Calculated properties

formula, system, functional, remark, harmonic wavenumber [cm-1]
α-cristobalite SiO2(101) surface with 4.9 single silanol groups per nm², "band of the bend of OH bonded to Si (mixed with the antisymmetric Al-O stretch of OH bonded to Al; the lower in wavenumber of 2 such; one mode per cell) at the reacting site before the step Al-O-H* + Hf(NMe2)4 → Al-O-Hf(NMe2)3* + HNMe2 (earlier: AlMe3 monomer binds at O-H and loses Me as CH4, then H2O replaces the grafted group's Me with OH, releasing CH4 (twice)), cell area 1.6 nm²", GGA-PBEsol, "such values missed their lab check in r2SCAN+rVV10; less sure, as it couples to atoms that were held", 823